DFT results

According to r2SCAN, La₂N₆PuU (P2₁/c) has a zz component of the La electric-field-gradient tensor in its principal axis system of -11.0 ×10²¹ V/m², a ηQ(La) of 0.28, a magnitude of e²qQ/h at the La site of 54.8 MHz and a position of the highest-frequency peak in the lanthanum NQR spectrum of 11.6 MHz.
At the r2SCAN+rVV10 level, Tl3Sc3TiSe8 (R-3m) shows a zz component of the Ti electric-field-gradient tensor in its principal axis system of -0.80 ×10²¹ V/m², a ηQ(Ti) of 0.00, a magnitude of e²qQ/h at the Ti site of 4.77 MHz and a position of the highest-frequency peak in the titanium NQR spectrum of 1.02 MHz.
At the r2SCAN level, ScRhCuZn (I-4m2) shows a zz component of the Sc electric-field-gradient tensor in its principal axis system of -0.61 ×10²¹ V/m², a ηQ(Sc) of 0.00, a magnitude of e²qQ/h at the Sc site of 3.22 MHz, a position of the highest-frequency peak in the scandium NQR spectrum of 0.691 MHz, a zz component of the Rh electric-field-gradient tensor in its principal axis system of 1.40 ×10²¹ V/m² and a ηQ(Rh) of 0.00.
At the r2SCAN level, Mg6PdSn (P4/mmm) shows a zz component of the Sn electric-field-gradient tensor in its principal axis system of 9.50 ×10²¹ V/m² and a ηQ(Sn) of 0.00.
At the r2SCAN+rVV10 level, Al₂As₃In (Cc) shows a zz component of the In electric-field-gradient tensor in its principal axis system of 0.97 ×10²¹ V/m², a ηQ(In) of 0.74, a magnitude of e²qQ/h at the In site of 18.2 MHz and a position of the highest-frequency peak in the indium NQR spectrum of 2.89 MHz.
According to r2SCAN, O₆Ra₃U (P2₁/c) has a zz component of the U electric-field-gradient tensor in its principal axis system of 11.3 ×10²¹ V/m² and a ηQ(U) of 0.81.
According to r2SCAN+rVV10, PdRh₃Te₈ (C2/m) has a zz component of the Pd electric-field-gradient tensor in its principal axis system of 2.01 ×10²¹ V/m², a ηQ(Pd) of 0.67, a magnitude of e²qQ/h at the Pd site of 32.1 MHz and a position of the highest-frequency peak in the palladium NQR spectrum of 8.96 MHz.
According to r2SCAN, VRu2Be (P4/mmm) has a zz component of the V electric-field-gradient tensor in its principal axis system of 1.43 ×10²¹ V/m², a ηQ(V) of 0.00, a magnitude of e²qQ/h at the V site of 1.80 MHz, a position of the highest-frequency peak in the vanadium NQR spectrum of 0.386 MHz, a zz component of the Ru electric-field-gradient tensor in its principal axis system of -5.17 ×10²¹ V/m² and a ηQ(Ru) of 0.00.
At the r2SCAN level, GaIr₄Sc₃ (R-3m) shows a zz component of the Ga electric-field-gradient tensor in its principal axis system of -0.16 ×10²¹ V/m², a ηQ(Ga) of 0.00, a magnitude of e²qQ/h at the Ga site of 0.668 MHz and a position of the highest-frequency peak in the gallium NQR spectrum of 0.334 MHz.
According to r2SCAN, Y2TiNi4Ge3 (P-4m2) has a zz component of the Y electric-field-gradient tensor in its principal axis system of -3.94 ×10²¹ V/m², a ηQ(Y) of 0.49, a zz component of the Ti electric-field-gradient tensor in its principal axis system of 0.98 ×10²¹ V/m², a ηQ(Ti) of 0.00, a magnitude of e²qQ/h at the Ti site of 5.83 MHz and a position of the highest-frequency peak in the titanium NQR spectrum of 1.25 MHz.
According to r2SCAN+rVV10, AgKSSeTeZr (P2₁/m) has a zz component of the K electric-field-gradient tensor in its principal axis system of -0.62 ×10²¹ V/m², a ηQ(K) of 0.85, a magnitude of e²qQ/h at the K site of 0.898 MHz, a position of the highest-frequency peak in the potassium NQR spectrum of 0.501 MHz, a zz component of the Ag electric-field-gradient tensor in its principal axis system of 2.79 ×10²¹ V/m² and a ηQ(Ag) of 0.75.
According to r2SCAN+rVV10, BiLiRaSe₃ (P2₁/m) has a zz component of the Li electric-field-gradient tensor in its principal axis system of -0.028 ×10²¹ V/m², a ηQ(Li) of 0.98, a magnitude of e²qQ/h at the Li site of 0.027 MHz, a position of the highest-frequency peak in the lithium NQR spectrum of 0.016 MHz, a zz component of the Ra electric-field-gradient tensor in its principal axis system of -10.4 ×10²¹ V/m² and a ηQ(Ra) of 0.58.